DFT results

Task: estimate the ωB97X-D3(BJ) result for gaseous TiCl3(hfac) (name: trichloro(hexafluoroacetylacetonato)titanium).
Answer: smallest Cl-Ti-O angle 86 degrees, largest Cl-Ti-O angle 170 degrees and O-Ti-O angle 80 degrees